First-principles data

monoclinic Cr₃K₂Te₆ (space group C2/m) was studied in r2SCAN+rVV10, where its difference in %R between polarizations (λ = 633 nm) equals 10 points, its average interband ε2 from 800 to 2500 nm equals 3.8, its ⟨σ_abs⟩/V over the 700–1350 nm band for a small sphere in H₂O equals 4.3 μm² per μm³ and its ⟨σ_abs⟩/V over the 400–700 nm band for a small sphere in H₂O equals 12.7 μm² per μm³.